Q: What does r²SCAN ΔSCF give for an O atom (neighbours Ga at 1.87 Å (which has 4 O), Zn at 1.92 Å (4 O), Zn at 1.97 Å (4 O), Zn at 2.06 Å (4 O)) in amorphous In-Ga-Zn-O (In:Ga:Zn = 1:2:1) (melt-quench model no. 7, without defects) (remark: not checked against measurements; a learned potential made the glass)?
A: The oxygen 1s core-level binding energy minus its mean value in the film without defects is 0.83 eV.

Q: What does PBEsol ΔSCF on HSE06 geometries give for an O atom (bonded to 4 Hf at 2.13 to 2.37 Å; 2.1 Å from the defect's centre; 5.2 Å into the monoclinic HfO2 from the interface) at an O vacancy (charge +2; 5.9 Å into the monoclinic HfO2 from the interface) in a stack of (001)-oriented monoclinic HfO$_{2}$ on amorphous SiO$_{2}$ (remark: atoms' shifts narrowly missed their lab check; one small model of the interface)?
A: The O 1s chemical shift relative to the same atom in the absence of the defect is 0.72 eV, the initial-state component of the O 1s CLS vs. the same atom in the defect-free cell is 0.84 eV and the contribution of final-state screening to the oxygen 1s XPS shift compared with the same atom without the defect is -0.12 eV.

Task: estimate the LAK ΔSCF on r²SCAN geometries result for an O atom (neighbours Ga at 1.88 Å (which has 4 O), Zn at 1.98 Å (4 O), Zn at 2.15 Å (5 O), In at 2.23 Å (6 O)) in amorphous In-Ga-Zn oxide (In:Ga:Zn = 2:1:1) (defect-free, quenched sample 8) (remark: not checked against measurements; a learned potential made the glass).
Answer: oxygen 1s core-level binding energy minus its mean value in the film without defects -0.30 eV

Q: What does r²SCAN ΔSCF give for an O atom (neighbours Ga at 1.93 Å (which has 5 O), Ga at 1.95 Å (4 O), Zn at 2.01 Å (4 O), Zn at 2.22 Å (4 O); 2.64 Å from the defect) at an O vacancy (charge 0; the missing O was bonded to 1 Ga and 3 Zn; nearest metals Zn at 1.4 Å, Zn at 1.8 Å, Zn at 2.1 Å, Ga at 2.2 Å and Ga at 3.5 Å) in a-GaZnO (Ga:Zn = 1:1) (remark: not checked against measurements; a learned potential made the glass)?
A: The oxygen 1s core-level binding energy minus its mean value in the film without defects is 0.02 eV.